Within HSE06 on r2SCAN geometries, an O atom (bonded to 3 In; 2.67 Å from the defect) at an O vacancy holding two H (charge +2; as one H on metal and a hydroxyl; the missing O was bonded to 3 In and 1 Ga; nearest metals In at 2.1 Å, Ga at 2.1 Å, In at 2.4 Å, In at 2.6 Å and In at 3.3 Å) in amorphous ternary oxide containing indium and gallium in a mole ratio of 2 to 1 (remark: such values missed their lab check; a learned potential made the glass) is found to have a C_Q(¹⁷O) of 5.12 MHz.

Within HSE06 on r2SCAN geometries, an O atom (bonded to 2 Ga and 1 Zn; 3.00 Å from the defect) at an O vacancy (charge +2; the missing O was bonded to 2 Ga and 2 Zn; nearest metals Ga at 1.8 Å, Zn at 2.3 Å, Zn at 2.6 Å, Ga at 2.6 Å and Zn at 3.0 Å) in amorphous ternary oxide containing gallium and zinc in a mole ratio of 2 to 1 (remark: such values missed their lab check; a learned potential made the glass; includes a lasting rearrangement of the glass) is found to have a C_Q(¹⁷O) of 5.54 MHz.

An O atom (bonded to 3 In at 2.07 to 2.13 Å) in amorphous InGaZnO_x (In/Ga/Zn molar ratio 10/1/1) (defect-free, quenched sample 3) was studied in r2SCAN with semicore states (remark: such values missed their lab check; a learned potential made the glass), where its C_Q(¹⁷O) equals 3.71 MHz.

An O atom (bonded to 4 In; 2.91 Å from the defect) at an O vacancy holding two H (charge +2; as one H on metal and a hydroxyl; the missing O was bonded to 2 In and 1 Zn; nearest metals In at 2.0 Å, In at 2.1 Å, Zn at 2.3 Å, In at 3.2 Å and Zn at 3.3 Å) in amorphous In-Ga-Zn oxide (In:Ga:Zn = 5:1:3) was studied in LAK on r2SCAN geometries (remark: such values missed their lab check; a learned potential made the glass), where its C_Q(¹⁷O) equals -2.53 MHz.

Within LAK on r2SCAN geometries, an O atom (bonded to 3 In; 3.64 Å from the defect) at interstitial H (charge -1; as a hydroxyl; nearest metals Ga at 2.6 Å, Zn at 2.6 Å, Ga at 2.7 Å, Zn at 2.7 Å and In at 3.0 Å) in InGaZnO₄ (amorphous, quench rate = 270 K/ps) (remark: such values missed their lab check; a learned potential made the glass; it may ionize in a larger cell; metals trap two of the electrons, and in HSE06 such forms are almost never as stable as charge +1; includes a lasting rearrangement of the glass) is found to have a C_Q(¹⁷O) of 5.18 MHz.

An O atom (bonded to 2 In and 1 Ga at 1.90 to 2.17 Å) in amorphous In-Ga oxide (In:Ga = 3:1) (defect-free, quenched sample 4) was studied in r2SCAN (remark: such values missed their lab check; a learned potential made the glass), where its C_Q(¹⁷O) equals 6.30 MHz and its asymmetry parameter of the nuclear quadrupole interaction equals 0.37.

Within HSE06 on r2SCAN geometries, an O atom (bonded to 1 In, 1 Ga and 1 Zn; 3.65 Å from the defect) at an O vacancy holding one H (charge +1; as H on metal; the missing O was bonded to 4 Zn; nearest metals Zn at 1.9 Å, Zn at 2.1 Å, Zn at 2.4 Å, Zn at 2.8 Å and Zn at 2.9 Å) in amorphous InGaZnO_x (In/Ga/Zn molar ratio 1/1/4) (remark: such values missed their lab check; a learned potential made the glass; the sign means little, as η is near 1) is found to have a C_Q(¹⁷O) of 4.59 MHz.

An O atom (bonded to 1 In, 1 Ga and 1 Zn at 1.83 to 2.25 Å) in amorphous InGaZnO_x (In/Ga/Zn molar ratio 3/1/1) (defect-free, quenched sample 3) was studied in LAK on r2SCAN geometries (remark: such values missed their lab check; a learned potential made the glass), where its C_Q(¹⁷O) equals 3.32 MHz.

Within LAK on r2SCAN geometries, an O atom (bonded to 2 In and 2 Zn; 2.68 Å from the defect) at an O vacancy (charge +2; the missing O was bonded to 2 In, 1 Ga and 1 Zn; nearest metals In at 2.0 Å, Zn at 2.3 Å, Ga at 2.3 Å, In at 2.7 Å and In at 3.4 Å) in amorphous InGaZnO_x (In/Ga/Zn molar ratio 4/2/3) (remark: such values missed their lab check; a learned potential made the glass; the structure isn't a minimum in HSE06) is found to have a C_Q(¹⁷O) of 2.87 MHz.

Within HSE06 on r2SCAN geometries, an O atom (bonded to 3 In at 2.08 to 2.16 Å) in amorphous In₂O₃ (defect-free, quenched sample 1) (remark: such values missed their lab check; a learned potential made the glass) is found to have a C_Q(¹⁷O) of 4.22 MHz.

Within LAK on r2SCAN geometries, an O atom (bonded to 1 In and 2 Ga; to 2 In and 1 Ga without the defect; 3.04 Å from the defect) at an O vacancy (charge +2; the missing O was bonded to 1 In and 2 Ga; nearest metals Ga at 1.9 Å, In at 2.5 Å, Ga at 2.7 Å, In at 3.4 Å and Ga at 3.5 Å) in amorphous ternary oxide containing indium and gallium in a mole ratio of 1 to 1 (remark: such values missed their lab check; a learned potential made the glass; includes a lasting rearrangement of the glass; the sign means little, as η is near 1) is found to have a C_Q(¹⁷O) of 3.19 MHz.

An O atom (bonded to 4 Zn at 1.92 to 2.11 Å) in amorphous Ga-Zn oxide (Ga:Zn = 1:5) (defect-free, quenched sample 1) was studied in LAK on r2SCAN geometries (remark: such values missed their lab check; a learned potential made the glass), where its C_Q(¹⁷O) equals 2.75 MHz.

Within HSE06 on r2SCAN geometries, an O atom (bonded to 2 Ga and 1 Zn; 3.15 Å from the defect) at an O vacancy (charge +2; the missing O was bonded to 1 In and 2 Ga; nearest metals In at 2.2 Å, Ga at 2.2 Å, Ga at 2.3 Å, In at 3.4 Å and Zn at 3.4 Å) in amorphous InGaZnO_x (In/Ga/Zn molar ratio 2/3/1) (remark: such values missed their lab check; a learned potential made the glass) is found to have a C_Q(¹⁷O) of 5.94 MHz.

Within LAK on r2SCAN geometries, an O atom (bonded to 2 In and 2 Zn; 3.95 Å from the defect) at an O vacancy (charge +2; the missing O was bonded to 1 In and 3 Zn; nearest metals Zn at 2.0 Å, Zn at 2.3 Å, In at 2.6 Å, Zn at 2.7 Å and Zn at 3.3 Å) in amorphous In-Zn oxide (In:Zn = 1:3) (remark: such values missed their lab check; a learned potential made the glass; the sign means little, as η is near 1) is found to have a C_Q(¹⁷O) of -2.22 MHz.

Within HSE06 on r2SCAN geometries, an O atom (bonded to 1 In and 2 Ga; 3.63 Å from the defect) at an O vacancy (charge +2; the missing O was bonded to 3 Ga; nearest metals Ga at 1.9 Å, Ga at 1.9 Å, Ga at 2.4 Å, Zn at 2.7 Å and Zn at 3.1 Å) in amorphous In-Ga-Zn oxide (In:Ga:Zn = 1:3:2) (remark: such values missed their lab check; a learned potential made the glass) is found to have a C_Q(¹⁷O) of 4.38 MHz.

Within LAK on r2SCAN geometries, an O atom (bonded to 3 In and 1 Zn; 2.04 Å from the defect) at interstitial H (charge -1; as a hydroxyl; nearest metals In at 2.6 Å, In at 2.6 Å, Zn at 2.7 Å, In at 2.7 Å and Zn at 2.7 Å) in amorphous In-Zn oxide (In:Zn = 1:1) (remark: such values missed their lab check; a learned potential made the glass; the structure isn't a minimum in HSE06; it may ionize in a larger cell; metals trap two of the electrons, and in HSE06 such forms are almost never as stable as charge +1; includes a lasting rearrangement of the glass) is found to have a C_Q(¹⁷O) of 4.14 MHz.